Calculated properties

With N12, we obtain for lonsdaleite germanium (+4.5% shear strain between [0001] and [1-100]) an elastic strain energy of 5.578 meV/atom and a shearing stress (τ) of 1.756 GPa.
With DFT-r2SCAN, we obtain for monoclinic ordered GaP0.6As0.4 (space group C2) (+2.25% shear strain between [010] and [001]) an elastic strain energy of 2.298 meV/atom and a shearing stress (τ) of 1.534 GPa.
Calculations on monoclinic CuGaTeS (space group Cc) (+2% biaxial strain in the (001) plane, other dimensions held) with DFT-HSE06 (remark: doubtful: two programs disagree under PBEsol) yield an elastic strain energy of 7.082 meV/atom.
With MS2, we obtain for tetragonal SbGaO2Se (space group P4mm) (+1.5% biaxial strain in the (001) plane) (remark: doubtful: the pseudopotential, basis or grid may have caused an error) an elastic strain energy of 3.270 meV/atom and a direction-averaged in-plane stress σ_ip (positive for tension) of 2.977 GPa.
With OFR2, we obtain for chalcopyrite silver indium selenide (+1% biaxial strain in the (110) plane) an elastic strain energy of 1.057 meV/atom and a direction-averaged in-plane stress σ_ip (positive for tension) of 0.715 GPa.
With PET-OMat-S (machine-learned potential), we obtain for PuRh3 (space group Pm-3m) (+1.2% biaxial strain in the (111) plane) an elastic strain energy of 4.251 meV/atom and a direction-averaged in-plane stress σ_ip (positive for tension) of 3.370 GPa.
With PET-OMat-S (machine-learned potential), we obtain for tetragonal Sc4Fe (space group I4/m) (-1.5% uniaxial strain along [001]) an elastic strain energy of 1.658 meV/atom and a uniaxial normal stress (compression negative) of -1.631 GPa.
Calculations on laitakarite (Bi4Se3) (space group R-3m) (-2.4% uniaxial strain along [0001]) with HSE06+D3(BJ) yield an elastic strain energy of 1.987 meV/atom and a uniaxial normal stress (compression negative) of -0.942 GPa.
With PET-OMAD-S (machine-learned potential), we obtain for orthorhombic Li12As2BiP (space group Imm2) (-3.6% uniaxial strain along [010]) an elastic strain energy of 6.491 meV/atom and a uniaxial normal stress (compression negative) of -3.666 GPa.
Calculations on trigonal Ge3Si2C (space group P3m1) (+1.5% shear strain between [11-20] and [0001]) with SevenNet-0 (machine-learned potential) (remark: doubtful: it relaxed to a cell whose proportions differ from the given one's by over 8%) yield an elastic strain energy of 0.353 meV/atom and a shearing stress (τ) of 0.432 GPa.
Calculations on Zn4Hg3Se3Te4 (space group R3m) (-1% biaxial strain in the (0001) plane) with SG4 yield an elastic strain energy of 1.526 meV/atom and a direction-averaged in-plane stress σ_ip (positive for tension) of -0.819 GPa.
Calculations on anti-ReO3 copper nitride (-0.8% biaxial strain in the (110) plane) with DFT-r2SCAN yield an elastic strain energy of 0.953 meV/atom and a direction-averaged in-plane stress σ_ip (positive for tension) of -1.419 GPa.
With MACE-MPA-0 (machine-learned potential), we obtain for tetragonal Cu2CdO4 (space group I4_1/a) (+3% biaxial strain in the (001) plane, other dimensions held) an elastic strain energy of 14.12 meV/atom and a direction-averaged in-plane stress σ_ip (positive for tension) of 6.265 GPa.
Calculations on CH7P7O4 (space group Pc) (+2% biaxial strain in the (100) plane, other dimensions held) with r2SCAN+D3(BJ) yield an elastic strain energy of 1.122 meV/atom and a direction-averaged in-plane stress σ_ip (positive for tension) of 0.579 GPa.
Calculations on orthorhombic MgGeO3 (magnesium metagermanate) (space group Pbca) (-1.5% biaxial strain in the (001) plane) with DFT-PBEsol yield an elastic strain energy of 3.380 meV/atom and a direction-averaged in-plane stress σ_ip (positive for tension) of -3.203 GPa.
With DFT-r2SCAN, we obtain for Hf3ZrPd4Ge4 (space group Pm) (+0.5% biaxial strain in the (001) plane) an elastic strain energy of 0.744 meV/atom and a direction-averaged in-plane stress σ_ip (positive for tension) of 1.404 GPa.
With PET-OMat-S (machine-learned potential), we obtain for orthorhombic PbZrO3 (lead zirconate) (space group Pbam) (+1% biaxial strain in the (001) plane) an elastic strain energy of 1.833 meV/atom and a direction-averaged in-plane stress σ_ip (positive for tension) of 1.927 GPa.
Calculations on IrRu5 (space group Cmmm) (-2% biaxial strain in the (001) plane) with PET-OMAD-S (machine-learned potential) yield an elastic strain energy of 22.12 meV/atom and a direction-averaged in-plane stress σ_ip (positive for tension) of -13.60 GPa.
Calculations on trigonal Pd2AuAgSn4 (space group P-3m1) (+1.5% uniaxial strain along [0001]) with SCAN (remark: doubtful) yield an elastic strain energy of 1.121 meV/atom.
Calculations on orthorhombic MnFeCo2Ni (space group Fmm2) (-1.2% biaxial strain in the (001) plane) with SevenNet-0 (machine-learned potential) (remark: doubtful: it relaxed to a cell whose proportions differ from the given one's by over 8%) yield an elastic strain energy of 6.551 meV/atom and a direction-averaged in-plane stress σ_ip (positive for tension) of -8.552 GPa.
Calculations on tetragonal MoRh3Al2 (space group P4/mmm) (-1.5% uniaxial strain along [001]) with DFT-r2SCAN yield an elastic strain energy of 2.646 meV/atom and a uniaxial normal stress (compression negative) of -4.189 GPa.
Calculations on In2Al3N3P2 (space group R3m) (-1.5% uniaxial strain along [0001]) with PET-OMAD-S (machine-learned potential) yield an elastic strain energy of 2.216 meV/atom and a uniaxial normal stress (compression negative) of -3.080 GPa.
Calculations on hexagonal UReB3 (space group P6_3/mmc) (+1.6% uniaxial strain along [11-20]) with DFT-HSE06 yield an elastic strain energy of 5.001 meV/atom and a uniaxial normal stress (compression negative) of 8.712 GPa.
Calculations on tetragonal MgSn3O4 (space group I4mm) (+3.6% shear strain between [110] and [001]) with SevenNet-0+D3(BJ) (machine-learned potential) yield an elastic strain energy of 0.152 meV/atom and a shearing stress (τ) of 0.083 GPa.